Simulation summary

polar orthorhombic (space group No. 29) Hf$_{0.5}$Zr$_{0.5}$O$_{2}$ co-substituted with La (6.25% of cation sites) and Al (6.25% of cation sites) plus compensating O-site vacancies (3.12% of O sites), no applied stress, one SQS realization with cell contents Hf$_{14}$Zr$_{14}$La$_{2}$Al$_{2}$O$_{62}$ by HSE (remark: the polar phase is strongly distorted) -> mean static k value at fixed strain 27.8, static dielectric tensor component ε$_{11}$ at fixed strain, with 1 along the long axis a 20.5, ε$_{22}$(0), electronic plus ionic, at fixed strain 27.0, polar-axis (c) static dielectric constant, strain-clamped 35.8